DFT results

At the DFT (PBEsol) level, a (101)-oriented Ti5GeSb2 surface (No. 140) (4.6 Å film) shows a work function of 4.28 eV.